DFT results

GaAl2Sb3 (P3m1, No. 156) | HSE06@PBE | calculated energy gap: 0.9 eV
TaWC2 (P4/mmm), +1.2% biaxial strain in the (001) plane | PBE | density of electronic states g(E) within roughly 0.2 eV on either side of the Fermi level: 0.398 states/eV per atom | Fermi velocity averaged over the Fermi surface: 8.477 10⁵ m/s | average in-plane stress (tensile positive): 9.711 GPa